Calculated properties

[r2SCAN+rVV10] an adatom of Ti on free-standing monolayer 1T-SnSe2 (remark: a shallow level, mostly set by the cell's size; depends on the cell's size; the same atoms are lower as another defect; such values missed their lab check): transition level above valence band (+1/0) = 0.68 eV, transition level below conduction band (+1/0) = 0.42 eV, transition level relative to the vacuum level (+1/0) = -5.66 eV
[DFT-PBEsol] monoclinic (P21/c) ZrO2 with Mg on 3.12% of the cation sites and compensating vacancies on 1.56% of the O sites, clamped to the polar phase's (111) plane at -1% biaxial strain, in its own lowest orientation, one quasi-random Zr31MgO63 cell (remark: not checked against measurements; the monoclinic phase is strongly distorted): shortest edge of the pseudocubic cell = 5.078 Å, middle edge of the pseudocubic cell = 5.159 Å, longest edge of the pseudocubic cell = 5.345 Å
[rev-vdW-DF2] decomposition of surface-bound Ru(PF₃)₄ to Ru(PF₃)₃* and PF₃* on Ru/Si-terminated CsCl-type RuSi (110) (remark: the saddle has no imaginary mode on a rigid slab): Ru-P distance in the transition state (breaking bond) = 2.57 Å, net Bader charge on the adsorbate in the transition state = -0.54 e, zero-point correction to the forward barrier = 0.00 eV
[DFT (r2SCAN)] amorphous In-Ga-Zn-O (In:Ga:Zn = 2:1:2), O atom (neighbours Ga at 1.83 Å (which has 4 O), Ga at 1.86 Å (5 O), Zn at 2.11 Å (5 O); 3.39 Å from the defect) at an O vacancy (charge 0; the missing O was bonded to 2 In and 2 Zn; nearest metals In at 2.0 Å, In at 2.2 Å, Zn at 2.6 Å, Zn at 3.1 Å and In at 3.7 Å) (remark: such values missed their lab check; a learned potential made the glass; it may ionize in a larger cell): quadrupole coupling C_Q of ¹⁷O = 3.64 MHz, field-gradient asymmetry η = 0.35
[HSE06 ΔSCF on r2SCAN+rVV10 geometries] bare non-crystalline Al₂O₃, surface Al atom (bonded to 3 O, and to Cl of the adsorbate; 0.2 Å below the adsorbate-free surface's top heavy atom) beside intact adsorbed AlMe2Cl, surface concentration Γ = 0.90 nm⁻² (remark: its lab check passed, but had no case like this; one small patch, and a learned potential made the glass; at best metastable, as a reacted form is lower): core-level Al 2p3/2 binding-energy shift (relative to the substrate's own line) = 0.03 eV
[LAK on r2SCAN geometries] amorphous InGaZnO₄, O atom (bonded to 1 In, 1 Ga and 1 Zn; to 1 In, 1 Ga and 2 Zn without the defect; 1.92 Å from the defect) at interstitial H (charge -1; as a hydroxyl; nearest metals Ga at 2.4 Å, In at 2.5 Å, In at 2.7 Å, In at 2.9 Å and In at 3.1 Å) (remark: such values missed their lab check; a learned potential made the glass; metals trap two of the electrons, and in HSE06 such forms are almost never as stable as charge +1; includes a lasting rearrangement of the glass): quadrupole coupling C_Q of ¹⁷O = 4.15 MHz
[HSE06 on r2SCAN geometries] amorphous indium zinc oxide with an atomic In:Zn ratio of 5:1, O atom (bonded to 3 In; 3.38 Å from the defect) at an O vacancy (charge 0; the missing O was bonded to 3 In; nearest metals In at 1.9 Å, In at 2.5 Å, In at 2.5 Å, In at 3.1 Å and In at 3.3 Å) (remark: such values missed their lab check; a learned potential made the glass; it may ionize in a larger cell): quadrupole coupling C_Q of ¹⁷O = 8.15 MHz
[hybrid DFT (HSE06)] vacancy of S beside a vacancy of S across the layer in free-standing monolayer SnS (puckered) (remark: an unsure charge correction; such values missed their lab check): transition level above valence band (+2/+1) = 0.61 eV, transition level below conduction band (+2/+1) = 1.62 eV, transition level relative to the vacuum level (+2/+1) = -4.60 eV, transition level above valence band (-1/-2) = 1.78 eV, transition level below conduction band (-1/-2) = 0.45 eV, transition level relative to the vacuum level (-1/-2) = -3.43 eV
[RPBE on rescaled r2SCAN geometries] WSi₂ [No. 139], free-standing [110] nanowire (d = 0.58 nm), W₃Si₆ per period, 9 atoms in total (remark: partly reconstructed from the ideal cut): density of states at the Fermi level = 1.01 states/(eV atom)
[RPBE] phosphorus at the coincidence-lattice interface of copper (111) with the nitrogen-terminated (0001) face of WC-type TaN, A = 0.66 nm² per solute, coincidence lattice of 4:3 surface meshes, azimuthal rotation 30°, TaN strained by -0.6% and -0.6% (remark: not checked against measurements; an idealized interface, with no sites tried inside the TaN): segregation energy from a substitutional site in bulk Cu (negative if bound) (most stable site) = -0.38 eV
[DFT (r2SCAN)] wurtzite GaN [P63mc], F on N's site next to O on N's site, charge +1: Bader charge of Ga (one atom 0.8 Å from the defect's centre) = 1.08 e, Bader charge of Ga (one atom 1.9 Å from the defect's centre) = 1.23 e, Bader charge of Ga (mean over 2 atoms 2.9 Å from the defect's centre) = 1.65 e, Bader charge of Ga (mean over 2 atoms 3.2 Å from the defect's centre) = 1.66 e, Bader charge of N (one atom 3.4 Å from the defect's centre) = -1.60 e, Bader charge of N (one atom 3.5 Å from the defect's centre) = -1.60 e
[DFT (LDA)] TiO₂ (anatase), (112)-oriented film under 0% biaxial strain, space group I41/amd (remark: not checked against measurements): calculated band gap = 2.11 eV